{"formula": "otherwise uncovered silicon (001) surface with 2×1 periodicity", "case": "reaction BH2* → BH* + H* (decomposition of an adsorbed fragment; the group's H moves to a surface Si atom that is three or more bonds from its site, and its B atom bonds to a surface Si atom that is two bonds from its site) at the two atoms of one dimer (Si-BH2 and Ge-H), 2.36 nm² simulation cell", "xc": "r2SCAN+rVV10", "zero-point correction to the activation barrier [eV]": -0.08}
{"formula": "gaseous Rh(Me-amd)", "case": "name: (N,N'-dimethylacetamidinato)rhodium", "xc": "B2GP-PLYP-D3(BJ)//ωB97X-D3(BJ)", "remark": "a ground state's spin is unsure; spin-contaminated", "electronic energy of the triplet relative to the singlet [eV]": 0.06}
{"formula": "wurtzite-phase AlN", "case": "(0001) thin film, in-plane biaxial strain +1%, homogeneous ferroelectric switching along the path through the planar h-BN-like configuration", "xc": "HSE06 on r2SCAN+rVV10 geometries", "remark": "not checked against measurements", "switching barrier [meV per formula unit]": 353.6}
{"formula": "C", "sg": "Fd-3m", "case": "Ge on C's site next to a vacancy of C, charge -2, atom: Ge with 6 C at 2.00 Å, part of the defect", "xc": "r2SCAN ΔSCF", "remark": "such values missed their lab check", "core-level Ge 2p binding-energy shift (relative to Ge on C's site at charge 0) [eV]": -2.62, "initial-state part of the Ge 2p shift (relative to Ge on C's site at charge 0) [eV]": -2.79, "final-state (screening) part of the Ge 2p shift (relative to Ge on C's site at charge 0) [eV]": 0.17}
{"formula": "monoclinic ScAl₇N₈", "sg": "Cm", "case": "C_Al defect, chemically ordered alloy, 2a site, 4 N neighbors, mean bond length 1.91 Å", "xc": "r2SCAN with HSE06 band edges", "remark": "such peaks were too low in GaN; this method missed its lab check on levels", "emission peak if radiative (hole capture at charge -1) [eV]": 2.23}
{"formula": "diamond-cubic Ge", "sg": "Fd-3m", "case": "P migration by the interstitial mechanism, path: the lowest for long-range travel, charge +1", "xc": "DFT-PBEsol", "remark": "a rival form or path lies close; the same calculation in r2SCAN missed its lab check", "lowest principal value of the saddle's elastic dipole less the ground state's orientation average (positive if it expands the crystal) [eV]": -9.5, "middle principal value of the saddle's elastic dipole less the ground state's orientation average (positive if it expands the crystal) [eV]": 1.2, "highest principal value of the saddle's elastic dipole less the ground state's orientation average (positive if it expands the crystal) [eV]": 4.9}
{"formula": "cubic iridium", "sg": "Fm3̄m", "case": "substitutional Ru (Ir site) at the 1/2⟨110⟩ dislocation of 60° character, slip vector 1/2⟨110⟩ on (111), line sense along ⟨110⟩, one defect per 8.1 Å of dislocation length", "xc": "DFT-PBEsol", "distance from Ru to its nearest atom (at the core) [Å]": 2.6, "Löwdin charge of Ru (at the core) [e]": 0.12, "distance of its best site from the core's centre [Å]": 5.6, "excess Voronoi volume of its best site in the clean core [%]": -3.2}
{"formula": "cubic ruthenium monoaluminide", "sg": "Pm3̄m", "case": "freestanding 1.05-nm-thick (110)-oriented thin film, 5-atomic-layer slab, ordered N adsorption on the top side at a coverage of 7.9 × 10¹⁴ atoms/cm²", "xc": "DFT-r2SCAN", "remark": "not checked against measurements; magnetic here, unlike the bulk, perhaps spuriously", "adsorption energy per N atom (against ½ N2, negative if bound, without zero-point energy) [eV]": -0.18}